At the ωB97M-V/SMD//B3LYP-D4 level, the fourth intermediate in the aqueous cleavage of the Si-N bond of Si(NHSiH3)2F-NHSiH3 (a cluster model of silicon nitride) by HF with H3O⁺ (3 further explicit waters, etchant at 1 mol/L, its parts already together, associative path; at this point: adduct) shows a Si(central)–N(leaving) Wiberg index of 0.67, an IAO charge on the central Si atom of 1.83 e, a leaving N atom charge (IAO) of -1.19 e and a Wiberg bond index (WBI) for the new Si-O bond of 0.43.
According to ωB97M-V/SMD//B3LYP-D4, the second transition state in the aqueous cleavage of the Si-N bond of Si(NH2)-NH at a corner of the cage Si4(NH)6, whose other corners bear H (a cluster model of silicon nitride) by acid hydrolysis with H3O⁺ (3 further explicit waters, etchant at 1 mol/L, associative path; at this point: Si-N breaks) has a Si(central)–N(leaving) Wiberg index of 0.25, an IAO charge on the central Si atom of 1.73 e and a leaving N atom charge (IAO) of -0.97 e.
At the ωB97M-V/SMD//B3LYP-D4 level, the third intermediate in the aqueous cleavage of the Si-N bond of Si(NH2)3-N(SiH3)2 (a cluster model of silicon nitride) by HF2⁻ with NH4⁺ (3 further explicit waters, etchant at 1 mol/L, its parts already together, associative path; at this point: adduct) shows a Si(central)–N(leaving) Wiberg index of 0.60, an IAO charge on the central Si atom of 1.79 e and a leaving N atom charge (IAO) of -1.32 e.
According to ωB97M-V/SMD//B3LYP-D4, the first intermediate in the aqueous cleavage of the Si-N bond of Si(NHSiH3)F2-NHSiH3 (a cluster model of silicon nitride) by F⁻ (3 further explicit waters, etchant at 1 mol/L, associative path; at this point: adduct) has a Si(central)–N(leaving) Wiberg index of 0.69, an IAO charge on the central Si atom of 1.86 e, a leaving N atom charge (IAO) of -1.17 e and a Wiberg bond index (WBI) for the new Si-O bond of 0.66.
According to ωB97M-V/SMD//B3LYP-D4, the fourth intermediate in the aqueous cleavage of the Si-N bond of Si(NHSiH3)2F-NHSiH3 (a cluster model of silicon nitride) by HF with HCl (3 further explicit waters, etchant at 1 mol/L, its parts already together, associative path; at this point: adduct) has a Si(central)–N(leaving) Wiberg index of 0.43, an IAO charge on the central Si atom of 1.83 e, a leaving N atom charge (IAO) of -0.92 e and a Wiberg bond index (WBI) for the new Si-O bond of 0.54.
According to ωB97M-V/SMD//B3LYP-D4, the third intermediate in the aqueous cleavage of the Si-N bond of Si(OH)3-NH2 (a cluster model of silicon nitride) by NH2O⁻ (3 further explicit waters, etchant at 1 mol/L, associative path; at this point: adduct) has a Si(central)–N(leaving) Wiberg index of 0.37, an IAO charge on the central Si atom of 1.82 e and a leaving N atom charge (IAO) of -0.76 e.
According to ωB97M-V/SMD//B3LYP-D4, the second intermediate in the aqueous cleavage of the Si-N bond of Si(NHSiH3)3-NH2 (a cluster model of silicon nitride) by F⁻ (3 further explicit waters, etchant at 1 mol/L, associative path; at this point: adduct) has a Si(central)–N(leaving) Wiberg index of 0.46, an IAO charge on the central Si atom of 1.74 e, a leaving N atom charge (IAO) of -0.78 e and a Wiberg bond index (WBI) for the new Si-F bond of 0.42.
At the ωB97M-V/SMD//B3LYP-D4 level, the third transition state in the aqueous cleavage of the Si-N bond of SiF3-N(SiH3)2 (a cluster model of silicon nitride) by F⁻ (3 further explicit waters, etchant at 1 mol/L, associative path; at this point: 3 H transfers) shows a Si(central)–N(leaving) Wiberg index of 0.49, an IAO charge on the central Si atom of 1.93 e and a leaving N atom charge (IAO) of -1.28 e.
According to ωB97M-V/SMD//B3LYP-D4, the second intermediate in the aqueous cleavage of the Si-N bond of Si(NHSiH3)(NH2)2-NHSiH3 (a cluster model of silicon nitride) by water (helped by H3PO4) (3 further explicit waters, etchant at 1 mol/L, associative path; at this point: adduct) has a Si(central)–N(leaving) Wiberg index of 0.80, an IAO charge on the central Si atom of 1.73 e, a leaving N atom charge (IAO) of -1.20 e and a Wiberg bond index (WBI) for the new Si-O bond of 0.43.
According to ωB97M-V/SMD//B3LYP-D4, the second transition state in the aqueous cleavage of the Si-N bond of Si(NH2)3-NHSiH3 (a cluster model of silicon nitride) by NH2OH (by its O) (3 further explicit waters, etchant at 1 mol/L, associative path; at this point: H transfer) has a Si(central)–N(leaving) Wiberg index of 0.56, an IAO charge on the central Si atom of 1.72 e and a leaving N atom charge (IAO) of -1.02 e.
At the ωB97M-V/SMD//B3LYP-D4 level, the fourth transition state in the aqueous cleavage of the Si-N bond of Si(NH2)2F-NHSiH3 (a cluster model of silicon nitride) by F⁻ (2 further explicit waters, etchant at 1 mol/L, associative path; at this point: H transfer) shows a Si(central)–N(leaving) Wiberg index of 0.47, an IAO charge on the central Si atom of 1.81 e and a leaving N atom charge (IAO) of -1.03 e.
According to ωB97M-V/SMD//B3LYP-D4, the third transition state in the aqueous cleavage of the Si-N bond of Si(OSiH3)2(OH)-NHSiH3 (a cluster model of silicon oxynitride) by water (helped by H3PO4) (3 further explicit waters, etchant at 1 mol/L, associative path; at this point: Si-N breaks) has a Si(central)–N(leaving) Wiberg index of 0.19, an IAO charge on the central Si atom of 1.89 e and a leaving N atom charge (IAO) of -0.97 e.
According to ωB97M-V/SMD//B3LYP-D4, the seventh intermediate in the aqueous cleavage of the Si-N bond of Si(NH2)2F-NHSiH3 (a cluster model of silicon nitride) by water (helped by H2SO4) (3 further explicit waters, etchant at 1 mol/L, its parts already together, associative path; at this point: adduct) has a Si(central)–N(leaving) Wiberg index of 0.48, an IAO charge on the central Si atom of 1.82 e and a leaving N atom charge (IAO) of -0.95 e.
At the ωB97M-V/SMD//B3LYP-D4 level, the first transition state in the aqueous cleavage of the Si-N bond of Si(NH2)2F-NHSiH3 (a cluster model of silicon nitride) by HF2⁻ (1 further explicit water, etchant at 1 mol/L, associative path; at this point: Si-F forms and H transfer) shows a Si(central)–N(leaving) Wiberg index of 0.75, an IAO charge on the central Si atom of 1.84 e, a leaving N atom charge (IAO) of -1.20 e and a Wiberg bond index of the forming Si–F bond of 0.12.
According to ωB97M-V/SMD//B3LYP-D4, transition state 1 of the aqueous Si(NH2)2F-NHSiH3 + H2SO4 reaction (Si-N cleavage, silicon nitride cluster model) (3 further explicit waters, etchant at 1 mol/L, its parts already together, associative path; at this point: Si-O forms) has a Si(central)–N(leaving) Wiberg index of 0.86, an IAO charge on the central Si atom of 1.89 e, a leaving N atom charge (IAO) of -1.20 e and a Wiberg bond index of the forming Si–O bond of 0.05.
According to ωB97M-V/SMD//B3LYP-D4, the first intermediate in the aqueous cleavage of the Si-N bond of Si(NH2)2F-NHSiH3 (a cluster model of silicon nitride) by OH⁻ with N(CH3)4⁺ (3 further explicit waters, etchant at 1 mol/L, its parts already together, associative path; at this point: adduct) has a Si(central)–N(leaving) Wiberg index of 0.72, an IAO charge on the central Si atom of 1.78 e, a leaving N atom charge (IAO) of -1.18 e and a Wiberg bond index (WBI) for the new Si-O bond of 0.54.